An O atom (of a hydroxyl; neighbours Zn at 1.88 Å (which has 4 O), In at 2.20 Å (6 O); H at 0.997 Å; 1.0 Å from the defect) at an O vacancy holding two H (charge +2; as one H on metal and a hydroxyl; the missing O was bonded to 1 In, 1 Ga and 2 Zn; nearest metals Ga at 1.9 Å, Zn at 2.1 Å, Zn at 2.5 Å, In at 2.6 Å and Ga at 3.5 Å) in melt-quenched amorphous InGaZnO4 (quench rate 3 K/ps) was studied in HSE06 ΔSCF on r2SCAN geometries (remark: a learned potential made the glass; includes a lasting rearrangement of the glass; without the cell's charged background, about 0.2 eV higher per unit of positive charge), where its ΔBE(O 1s) relative to the O mean in the defect-free film equals 0.63 eV.

An O atom (bonded to H and C) of intact adsorbed acetic acid on clean Co(0001) surface (adsorbed at a surface density of 1.19 × 10¹⁴ per cm²) was studied in r2SCAN ΔSCF on r2SCAN+rVV10 geometries (remark: not checked against measurements), where its O 1s BE shift (adsorbate-free surface WF added, ref. O bound to H and C in AcOH gas) equals -1.44 eV, its initial-state part of the O 1s shift (relative to O bonded to H and C in gaseous AcOH, after adding the adsorbate-free surface's work function) equals 1.94 eV and its final-state (screening) part of the O 1s shift (relative to O bonded to H and C in gaseous AcOH, after adding the adsorbate-free surface's work function) equals -3.38 eV.

Within PBEsol ΔSCF on r2SCAN geometries, the point defect Hf_Si in alpha-quartz silicon dioxide [P3_221] (charge 0, atom: O with 2 Si at 1.62 to 1.63 Å, 3.4 Å from the defect) (remark: such values missed their lab check) is found to have an O 1s core-level shift relative to the perfect crystal of 0.08 eV.

C on O's site next to a vacancy of O in monoclinic HfO2 [P21/c] (charge -2, on the O site with 4 Hf at 2.14 to 2.25 Å, atom: O with 3 Hf at 1.99 to 2.16 Å, 2.6 Å from the defect) was studied in r2SCAN ΔSCF (remark: such values missed their lab check), where its ΔEB(O 1s) relative to the same site in the perfect lattice equals -0.81 eV, its ΔEB(O 1s) relative to the perfect-crystal O site average equals -1.05 eV, its initial-state O 1s binding-energy shift with respect to the corresponding site in the pristine crystal equals -0.70 eV and its final-state term of the O 1s CLS (referenced to the equivalent site in the defect-free bulk) equals -0.11 eV.

An O atom (neighbours Ga at 1.81 Å (which has 4 O), Ga at 1.87 Å (4 O), Zn at 1.95 Å (4 O)) in amorphous In-Ga-Zn-O (In:Ga:Zn = 4:1:1) (defect-free, melt-quenched sample 2) was studied in HSE06 ΔSCF on r2SCAN geometries (remark: not checked against measurements; a learned potential made the glass), where its ΔBE(O 1s) relative to the O mean in the defect-free film equals 0.65 eV.